[HSE06] L12 PdCu3 (space group Pm-3m), Au substituting for Cu, 3.7% Au: DOS near EF (about ±0.4 eV) = 0.241 states/eV per atom
[AM05] tetragonal Pd2Ge (space group I4/mmm, #139): DOS near EF (about ±0.4 eV) = 0.360 states/eV per atom
[PBEsol] orthorhombic YSc2RhAl3Si2 (space group Amm2, #38): DOS near EF (about ±0.4 eV) = 0.344 states/eV per atom
[r2SCAN+SOC] Zr6FeBi2 (space group P31m), neutral Zr-on-Bi antisite, 27-atom cell: DOS near EF (about ±0.4 eV) = 0.972 states/eV per atom
[r2SCAN] rhombohedral TaTi3V6Cu2 (space group R3m, #160): DOS near EF (about ±0.4 eV) = 1.119 states/eV per atom, energy relative to the composition-weighted average of Ti2V3Cu and Ta2V3Cu in their R-3m forms = 3.281 meV per atom
[HSE06] monoclinic Ga4AlBN4BiSb (space group Cm, #8): DOS near EF (about ±0.4 eV) = 0.191 states/eV per atom
[PBEsol] tetragonal RhNi2Al3 (space group P4/mmm, #123): DOS near EF (about ±0.4 eV) = 0.417 states/eV per atom
[r2SCAN+D3(BJ)-ATM] triclinic Ir6Cu6Al11Ga (space group P1, #1), near pair: DOS near EF (about ±0.4 eV) = 0.086 states/eV per atom
[TPSS] Pt4PdCu7 (space group P-3m1): DOS near EF (about ±0.4 eV) = 0.423 states/eV per atom
[OFR2] Ni2AgIn3 (space group Cmmm), Zn substituting for Ag, 1 in 6: DOS near EF (about ±0.4 eV) = 0.454 states/eV per atom
[r2SCAN] trigonal Rh2Pd (space group P-3m1, #164), neutral B in an interstitial position (B(i)), 27 atoms per supercell: DOS near EF (about ±0.4 eV) = 1.421 states/eV per atom
[rev-vdW-DF2] Si6CGe5 (space group Pm): DOS near EF (about ±0.4 eV) = 0.087 states/eV per atom
[optB86b-vdW] Hf6InN (space group R-3): DOS near EF (about ±0.4 eV) = 0.811 states/eV per atom
[HSE06] Ti2TaW2N5 (space group P3m1), neutral Ta-on-W antisite (site 2 of 2), 40-atom cell: DOS near EF (about ±0.4 eV) = 0.317 states/eV per atom
[LDA] trigonal HfNbPtS6 (space group P3m1, #156), neutral S-on-Hf antisite (S(Hf)), 36 atoms per supercell: DOS near EF (about ±0.4 eV) = 0.238 states/eV per atom
[PBEsol] tetragonal RuSn2 (space group I4/mcm, #140), substitutional Zn on the Sn site (Zn(Sn)), 1 out of 16: DOS near EF (about ±0.4 eV) = 0.689 states/eV per atom